Simulation summary

Within DFT (r2SCAN), trigonal Rh3Cu2Sb (space group P-3m1, no. 164) is found to have a d_NN(Rh–Cu) of 2.54 angstrom and a d_NN(Rh–Sb) of 2.62 angstrom.

Within DFT (r2SCAN), ScMg14Ag (space group P4/mmm) is found to have a ΔE_f of -0.01 eV/atom.